CsRbSiTeS2 (space group C2/m) by r2SCAN+rVV10 => quadrupole coupling size (Rb) 12.6 MHz, highest NQR line (Rb) 6.75 MHz, field gradient Vzz (Si) -3.27 ×10²¹ V/m², field gradient's asymmetry (Si) 0.77, field gradient Vzz (Te) 52.6 ×10²¹ V/m², field gradient's asymmetry (Te) 0.10
calcium hafnium antimonide (CaHfSb2) (space group R3m) by r2SCAN+rVV10 => quadrupole coupling size (Hf) 636 MHz, highest NQR line (Hf) 136 MHz
scandium magnesium boride (ScMgB4) (space group P6/mmm) by r²SCAN => quadrupole coupling size (Mg) 0.903 MHz, highest NQR line (Mg) 0.271 MHz, field gradient Vzz (B) 1.02 ×10²¹ V/m², field gradient's asymmetry (B) 0.00, quadrupole coupling size (B) 1.01 MHz, highest NQR line (B) 0.503 MHz
barium mercury iodide (BaHgI4) (space group I41/amd) by r2SCAN+rVV10 => quadrupole coupling size (I) 717 MHz, highest NQR line (I) 209 MHz
V3ZnN (space group Cmcm) by r²SCAN => quadrupole coupling size (N) 0.295 MHz, highest NQR line (N) 0.245 MHz
SrCa3Br8 (space group R-3m) by r2SCAN+rVV10 => quadrupole coupling size (Ca) 1.03 MHz, highest NQR line (Ca) 0.220 MHz
calcium rhodium indium antimonide (Ca2Rh4InSb3) (space group P-4m2) by r²SCAN => quadrupole coupling size (In) 134 MHz, highest NQR line (In) 22.4 MHz
Cs3ReF8 (space group P63mc) by r²SCAN => quadrupole coupling size (Re) 634 MHz, highest NQR line (Re) 190 MHz
C28H24N2O4S2 (space group P-1) by r2SCAN+rVV10 => quadrupole coupling size (S) 7.84 MHz, highest NQR line (S) 3.95 MHz
barium strontium antimonide (BaSr3Sb3) (space group P213) by r2SCAN+rVV10 => quadrupole coupling size (Sb) 62.3 MHz, highest NQR line (Sb) 17.9 MHz
cesium calcium indium chloride (Cs3Ca2InCl9) (space group P-3m1) by r2SCAN+rVV10 => quadrupole coupling size (In) 1.22 MHz, highest NQR line (In) 0.203 MHz
barium technetium fluoride (BaTc2F11) (space group I4/mcm) by r²SCAN => quadrupole coupling size (Tc) 37.9 MHz, highest NQR line (Tc) 6.01 MHz
intermetallic Ba2PdAu (space group P4/mmm) by r²SCAN => quadrupole coupling size (Pd) 6.36 MHz, highest NQR line (Pd) 1.91 MHz
copper titanium tantalum oxide (Cu3Ti2Ta2O12) (space group C2/m) by r2SCAN+U => quadrupole coupling size (Ta) 560 MHz, highest NQR line (Ta) 108 MHz
melilite-type Ba2CoSi2O7 by r2SCAN+U => quadrupole coupling size (Co) 73.7 MHz, highest NQR line (Co) 15.8 MHz, field gradient Vzz (Si) 3.31 ×10²¹ V/m², field gradient's asymmetry (Si) 0.72
RbAuBrCl2 (space group C2/m) by r2SCAN+rVV10 => quadrupole coupling size (Br) 283 MHz, highest NQR line (Br) 141 MHz, field gradient Vzz (Cl) 26.3 ×10²¹ V/m², field gradient's asymmetry (Cl) 0.09, quadrupole coupling size (Cl) 52.0 MHz, highest NQR line (Cl) 26.0 MHz